Within PBE+U, AgMnRhO4 [Imma] is found to have a V/N of 12 A^3/atom.

WGeSiO6 [P2] (+1% biaxial strain in the (001) plane) was studied in GGA-PBE, where its longest Si–X distance (X = first-shell neighbor) equals 1.645 Å and its perpendicular strain ε_⊥ along the (001) normal equals -0.751 %.

Cu4ScGa3O8 [P-3m1] was studied in MACE-MPA-0 (machine-learned potential), where its bulk modulus B_0 equals 124 GPa.

Within r²SCAN, Bi2Co4O9 [Pbam] is found to have a net magnetic moment μ of 0.0 μB per atom.

YScGaN3 [P3m1] (on the lattice of YScAlN3) was studied in rSCAN, where its computed smallest direct gap equals 2.168 eV.

cubic KTO was studied in GGA-PBE, where its average electron effective mass equals 0.41 mₑ. Experiment gives KTaO3 (Pm-3m) an electron mass of 0.5 m_e (density-of-states, degenerate n-type, Schottky barrier tunnelling).

WMoTe4 [P21/m] was studied in PBE+D3(BJ), where its min. Mo–1NN distance equals 2.701 Å and its longest Mo–X distance (X = first-shell neighbor) equals 2.872 Å.

HfTi2SiO8 [C2/m] was studied in PW91 (remark: doubtful: it includes the strain energy of another functional's geometry), where its ΔE_f equals -3.1 eV/atom.